According to r2SCAN+rVV10, Rb2KZnCl5 [I4/mcm] has an electron occupation of the 4p subshell per rubidium atom of 6.0, a centre of gravity of the occupied Rb 4p states with respect to the top of the valence band of -8.69 eV, an electron occupation of the 3p subshell per potassium atom of 6.0, a centre of gravity of the occupied K 3p states with respect to the top of the valence band of -11.89 eV, an electron occupation of the 3d subshell per zinc atom of 10 and a centre of gravity of the occupied Zn 3d states with respect to the top of the valence band of -5.22 eV.
At the r2SCAN+U shifted to the HSE06 gap level, F3Mn2O [Imma] shows a calculated absorption onset relative to the band gap of 0.08 eV, a lowest photon energy with direct absorption coefficient α_dir ≥ 10 μm⁻¹ of 1.98 eV, a direct optical absorption coefficient α at λ = 589 nm of 34 per μm and an ideal solar cell efficiency η (thickness L = 0.5 μm, direct absorption) of 29.7 %.
At the DFT-r2SCAN level, GaIn2Zn [R3m] shows an electron occupation of the 4s subshell per gallium atom of 1.3, a centre of gravity of the occupied Ga 4s states with respect to the Fermi energy of -6.17 eV, an electron occupation of the 4p subshell per gallium atom of 2.5 and a centre of gravity of the occupied Ga 4p states with respect to the Fermi energy of -3.45 eV.
At the DFT-r2SCAN level, stannite-type Cu2MnSe4Sn shows an electron effective mass of 0.10 m0.